{"formula": "amorphous oxide of Ga and Zn in the atomic ratio 1:2", "case": "Zn atom (neighbours O at 1.90, 1.95 and 2.02 Å; H at 1.66 Å; nearest metal Zn at 2.81 Å; 1.66 Å from the defect) at an O vacancy holding one H (charge +1; as H on metal; the missing O was bonded to 4 Zn; nearest metals Zn at 1.7 Å, Zn at 2.0 Å, Zn at 2.2 Å, Zn at 2.7 Å and Zn at 3.2 Å)", "xc": "DFT-r2SCAN", "remark": "not checked against measurements; a learned potential made the glass; without the cell's charged background, about 0.2 eV higher per unit of positive charge; with the core hole its sign may differ", "initial-state Zn 1s core-level shift (CLS) from the mean Zn binding energy in the defect-free film [eV]": 0.74, "Zn 1s binding energy shift without final-state effects, relative to the same atom in the absence of the defect [eV]": 0.71}
{"formula": "amorphous oxide of In and Zn in the atomic ratio 1:5", "case": "Zn atom (bonded to 5 O; 3.54 Å from the defect) at interstitial H (charge -1; as a hydroxyl; nearest metals Zn at 2.3 Å, Zn at 2.5 Å, Zn at 2.5 Å, Zn at 2.5 Å and In at 2.8 Å)", "xc": "DFT-r2SCAN", "remark": "not checked against measurements; a learned potential made the glass; it may ionize in a larger cell; metals trap two of the electrons, and in HSE06 such forms are almost never as stable as charge +1; includes a lasting rearrangement of the glass; without the cell's charged background, about 0.2 eV higher per unit of positive charge; with the core hole its sign may differ", "initial-state Zn 1s core-level shift (CLS) from the mean Zn binding energy in the defect-free film [eV]": -0.37, "Zn 1s binding energy shift without final-state effects, relative to the same atom in the absence of the defect [eV]": -0.30}
{"formula": "amorphous oxide of In and Zn in the atomic ratio 1:2", "case": "Zn atom (bonded to 3 O; to 4 O without the defect; 1.63 Å from the defect) at an O vacancy (charge 0; the missing O was bonded to 2 In and 1 Zn; nearest metals Zn at 1.6 Å, In at 1.7 Å, In at 1.8 Å, In at 3.3 Å and Zn at 3.6 Å)", "xc": "DFT-r2SCAN", "remark": "not checked against measurements; a learned potential made the glass; with the core hole its sign may differ", "initial-state Zn 1s core-level shift (CLS) from the mean Zn binding energy in the defect-free film [eV]": 0.82, "Zn 1s binding energy shift without final-state effects, relative to the same atom in the absence of the defect [eV]": 1.26}
{"formula": "amorphous oxide of Ga and Zn in the atomic ratio 1:5", "case": "Zn atom (bonded to 4 O; 3.56 Å from the defect) at interstitial H (charge -1; as H on metal; nearest metals Zn at 1.7 Å, Zn at 1.8 Å, Zn at 2.8 Å, Zn at 3.3 Å and Zn at 3.4 Å)", "xc": "DFT-r2SCAN", "remark": "not checked against measurements; a learned potential made the glass; usually not the lowest form at this charge; without the cell's charged background, about 0.2 eV higher per unit of positive charge; with the core hole its sign may differ", "initial-state Zn 1s core-level shift (CLS) from the mean Zn binding energy in the defect-free film [eV]": -0.42, "Zn 1s binding energy shift without final-state effects, relative to the same atom in the absence of the defect [eV]": 0.00}
{"formula": "amorphous In-Ga-Zn-O (In:Ga:Zn = 2:1:3)", "case": "Zn atom (bonded to 4 O; 2.46 Å from the defect) at interstitial H (charge -1; as H on metal; nearest metals Zn at 1.6 Å, In at 1.9 Å, Zn at 2.4 Å, Zn at 2.5 Å and Ga at 2.9 Å)", "xc": "DFT-r2SCAN", "remark": "not checked against measurements; a learned potential made the glass; usually not the lowest form at this charge; without the cell's charged background, about 0.2 eV higher per unit of positive charge; with the core hole its sign may differ", "initial-state Zn 1s core-level shift (CLS) from the mean Zn binding energy in the defect-free film [eV]": 0.15, "Zn 1s binding energy shift without final-state effects, relative to the same atom in the absence of the defect [eV]": 0.02}
{"formula": "amorphous oxide of Ga and Zn in the atomic ratio 1:1", "case": "Zn atom (bonded to 4 O; 3.41 Å from the defect) at an O vacancy holding two H (charge 0; as two H on metals; the missing O was bonded to 2 Ga and 1 Zn; nearest metals Ga at 1.8 Å, Ga at 2.1 Å, Zn at 2.1 Å, Ga at 3.5 Å and Zn at 3.7 Å)", "xc": "DFT-r2SCAN", "remark": "not checked against measurements; a learned potential made the glass; with the core hole its sign may differ", "initial-state Zn 1s core-level shift (CLS) from the mean Zn binding energy in the defect-free film [eV]": 0.01, "Zn 1s binding energy shift without final-state effects, relative to the same atom in the absence of the defect [eV]": 0.03}
{"formula": "amorphous oxide of In and Zn in the atomic ratio 1:3", "case": "Zn atom (bonded to 4 O; 3.81 Å from the defect) at an O vacancy (charge 0; the missing O was bonded to 1 In and 3 Zn; nearest metals Zn at 1.5 Å, Zn at 1.5 Å, In at 2.1 Å, Zn at 2.5 Å and Zn at 3.0 Å)", "xc": "DFT-r2SCAN", "remark": "not checked against measurements; a learned potential made the glass; it may ionize in a larger cell; with the core hole its sign may differ", "initial-state Zn 1s core-level shift (CLS) from the mean Zn binding energy in the defect-free film [eV]": 0.58, "Zn 1s binding energy shift without final-state effects, relative to the same atom in the absence of the defect [eV]": 0.05}